Simulation summary

crystal & symmetry & case & functional & result \\
\hline
rhombohedral MnNiO$_6$Rh$_2$ & R3 & - & r2SCAN+U & density 6.84 g/cm³; energy above competing phases 27 meV/atom \\
trigonal F$_6$KNb & P$\bar{3}$1c & compare: structure & PBE against the same structure & energy in PBE above the lower structure in its try's report -6 meV per atom \\
orthorhombic BaBr$_2$ClCs & Pnma & - & GGA-PBE & net moment 0.00 μB/atom \\
rhombohedral Co$_3$Cr$_2$Ge$_2$ & R3m & - & r²SCAN & energy of formation -0.01 eV/atom \\
SrCuF4 & P4/mbm & - & the learned potential PET-MAD, at its own relaxed structure and not DFT's & volume, as a learned potential alone relaxes it 14.12 Å³ per atom; formation energy, as a learned potential alone relaxes it -2.939 eV per atom; energy above rivals, as a learned potential alone relaxes it 45 meV per atom \\
Nb3MoBe2B2 & Pmm2 & - & r²SCAN & volume 11.9 Å³/atom \\
Cs3Au3Sb2 & I-43m & - & r²SCAN & net moment 0.00 μB/atom \\
tetragonal CuKMnSe$_2$ & I$\bar{4}$m2 & - & r2SCAN+rVV10 & density 4.71 g/cm³; energy above competing phases -20 meV/atom; cohesive energy 3.73 eV/atom \\
ThMn2Be2 & I4/mmm & - & r²SCAN & largest atomic moment 3.42 μB; magnetisation 0.00 T; size of the spin polarisation at Fermi level 0.0 %; lead of parallel spins over the best other order -135 meV per magnetic atom \\
hexagonal CrPt & P6$_3$/mmc & - & r²SCAN & net moment 0.00 μB/atom \\
orthorhombic Cr$_2$CsF$_6$ & Imma & - & PBE+U & volume 16.9 Å³/atom \\
Ta2Mo2O11 & R-3m & - & r²SCAN & energy of formation -2.56 eV/atom \\